First-principles data

crystal; space group; method; density of states within about 0.4 eV of the Fermi energy [states/eV per atom]
intermetallic Y2IrNiAl; Imm2; DFT (PBEsol); 0.749